Q: What does r²SCAN give for a neutral Sc antisite on the La site in LaScNi4 in F-43m, no. 216 (24-site supercell)?
A: The near-Fermi-level density of states (DOS, window half-width ≈ 0.4 eV) is 0.710 states/eV per atom.

Task: estimate the PET-MAD-S 1.6+D3(BJ) (machine-learned potential) result for a neutral Hf antisite on the Sn site in HfZrSn2S8 in C2/m, no. 12 (relative to the pure elements, supercell of 24 atoms).
Answer: formation energy E_f -4.0 eV

Q: What does AK13 give for Cd3Hg3S5Te in P3m1?
A: The calculated gap between the highest occupied and lowest unoccupied levels is 0.054 eV.

Q: What does r2SCAN+SOC give for the (010) surface of Zr4TiZn in Cmmm (12.9 Å film)?
A: The surface energy is 1.7 J m⁻².

Task: estimate the HSE12 result for a slab cut parallel to the (110) plane of Ca2PdAu (roughly 10 Å in thickness, outermost Ca sites occupied by Ba).
Answer: vacuum work function 2.0 eV

Q: What does PET-OMAD-S (machine-learned potential) give for the (11-20) facet of Sc2SbS in R3m, no. 160 (t_film = 7.4 Å)?
A: The surface energy is 1.1 J m⁻².

Task: estimate the PBEsol result for Re at the W position in cubic tungsten trioxide (substitution level 1/8) (remark: doubtful).
Answer: substitution energy E_sub 1.6 eV

Q: What does HSE06 give for In2Al5P3Sb4 in R3m, no. 160?
A: The E_f is -0.3 eV atom⁻¹.

Q: What does r²SCAN give for the (0001) facet of alpha-cobalt in P63/mmc, no. 194 (t_film = 17.9 Å)?
A: The magnetic moment per atom is 1.8 μB per atom.

Q: What does optB88-vdW give for a neutral vacancy on the Sn sublattice (5-fold site) in Y2Pd4GaSn3 in P-4m2, no. 115 (30-site supercell)?
A: The near-Fermi-level density of states (DOS, window half-width ≈ 0.4 eV) is 0.554 states/eV per atom.

Task: estimate the r2SCAN+rVV10 result for a neutral vacancy on the Ru sublattice (next to 4 Al, 2 Nb and 2 Ti) in Ti2NbRu6Al3 in C2/m, no. 12 (24-site supercell).
Answer: near-Fermi-level density of states (DOS, window half-width ≈ 0.4 eV) 0.616 states/eV per atom

Task: estimate the r2SCAN+SOC result for the (100) facet of Ca3Y in P4/nmm, no. 129 (t_film = 9.4 Å).
Answer: near-Fermi-level density of states (DOS, window half-width ≈ 0.2 eV) 1.404 states/eV per atom

Task: estimate the HSE06 result for a neutral F interstitial in Pb2Cd2S3Te in P1 (32-atom cell, from the pure elements) (remark: doubtful: it includes the strain energy of another functional's geometry).
Answer: formation energy E_f -2.0 eV

Task: estimate the HSE03 result for the (110) facet of MgScZr2 in P4mm, no. 99 (t_film = 6.7 Å) (remark: doubtful: it includes the strain energy of another functional's geometry).
Answer: surface energy 1.4 J m⁻²

Task: estimate the vdW-DF3-opt2 result for Se at the C position in Ti2GaC MAX phase in P63/mmc, no. 194 (substitution level 1/8).
Answer: near-Fermi-level density of states (DOS, window half-width ≈ 0.4 eV) 0.439 states/eV per atom

Task: estimate the PBEsol+DMFT result for the (100) surface of CuFeSb in P4/nmm (5.8 Å film).
Answer: highest long-lived on-site d-electron moment in the paramagnetic (PM) phase 2.364 μB and maximum instantaneous local moment of a d shell 2.605 μB

Task: estimate the HSEsol result for the (110) facet of La4AgIn in P4/mmm, no. 123 (t_film = 8.3 Å) (remark: doubtful: it includes the strain energy of another functional's geometry).
Answer: surface energy 0.8 J m⁻²

Task: estimate the r²SCAN result for FeRuP2 in C2.
Answer: near-Fermi-level density of states (DOS, window half-width ≈ 0.4 eV) 0.518 states/eV per atom, shear modulus (VRH average) 64.85 GPa, VRH-averaged elastic modulus E 176.5 GPa, E_mix (ref. RuP and FeP, both Immm) 47.73 meV per atom, VRH Poisson's ratio 0.361 and longitudinal sound speed in the polycrystalline material 6.434 km/s

Q: What does r2SCAN+SOC give for the (100) facet of Mg5In in Amm2, no. 38 (t_film = 6.5 Å)?
A: The vacuum work function is 3.4 eV.

Task: estimate the r2SCAN+rVV10 result for the (110) facet of MgNi2Sb in Fm-3m, no. 225 (t_film = 8.6 Å).
Answer: surface energy 1.0 J m⁻²

Task: estimate the r²SCAN result for a neutral Mo antisite on the Ta site (next to 5 Mo and 9 Ta) in TaMo in P4/nmm, no. 129 (32-site supercell).
Answer: average nearest-neighbor outward relaxation at the defect site -0.014 angstrom and maximum host-atom displacement 0.027 angstrom

Q: What does PBEsol give for Mg2Ti4CN in P-3m1, no. 164?
A: The calculated band gap Eg is 0.0 eV.

Task: estimate the LDA result for WMo2Se4Te2 in Cm, no. 8 (remark: doubtful: it includes the strain energy of another functional's geometry).
Answer: E_f -0.4 eV atom⁻¹

Q: What does HSE06 give for the (11-20) facet of CsLiTlBi in R3m, no. 160 (t_film = 4.9 Å)?
A: The CBM depth below vacuum is 2.2 eV.

Q: What does revTPSS give for AlB2AsPSb in Cm, no. 8 (remark: doubtful: it includes the strain energy of another functional's geometry)?
A: The E_mix (ref. AlB2P2Sb and AlB2As2Sb, both P3m1) is 0.545 meV per atom.

Task: estimate the LDA result for a neutral vacancy on the S sublattice (site 3 of 3) in platinum sesquisulfide (Pt2S3) in R-3m, no. 166 (supercell of 40 atoms, under platinum-rich conditions) (remark: doubtful: it includes the strain energy of another functional's geometry).
Answer: formation energy E_f 1.4 eV

Task: estimate the r2SCAN+rVV10 result for the (100) surface of RbSb in P212121 (10.8 Å film).
Answer: surface energy 0.4 J m⁻²

Q: What does PBEsol give for a neutral vacancy on the Ga sublattice (next to 2 N) in InGa2N2As in Imm2, no. 44 (relative to the pure elements, supercell of 30 atoms)?
A: The formation energy E_f is 0.1 eV.

Q: What does r²SCAN give for the (10-10) facet of CmCl3 in P63/m, no. 176 (t_film = 12.7 Å)?
A: The valence band maximum below the vacuum level is 8.0 eV.

Task: estimate the r2SCAN+SOC result for a neutral Al antisite on the In site in Hf9In2Al in P4/mmm, no. 123 (24-site supercell).
Answer: near-Fermi-level density of states (DOS, window half-width ≈ 0.4 eV) 0.819 states/eV per atom

Q: What does LDA give for MgZnO2 in P-4m2 (remark: doubtful: it includes the strain energy of another functional's geometry)?
A: The E_f is -2.2 eV atom⁻¹.

In the lab, NaNbO3 (perovskite, Pbcm) shows a static permittivity of 350.
Task: estimate the PBEsol result for rhombohedral sodium niobate in R3c, no. 161.
Answer: static k value 51